compound & space group & case & theory & remark & result \\
\hline
La2BiO2 & I4/mmm & Ce substituting for La, 25% Ce & PBEsol & - & a-axis lattice constant 4.024 Å; cell parameter along the c axis 13.52 Å; mean dopant–neighbour distance over the 4 closest atoms 2.264 Å; change in average atomic volume -4.298 % \\
Ge1 Pd1 S3 & Cmc2_1 & two-dimensional crystal, 3-layer stack & HSE06 & doubtful: the cell may not be fully relaxed & electron affinity χ 4.4 eV \\